First-principles data

| compound | space group | method | density of states N(E) averaged over approximately E_F ± 0.4 eV [states/eV per atom] |
|---|---|---|---|
| MnP-type PdSi | Pnma | r2SCAN | 0.243 |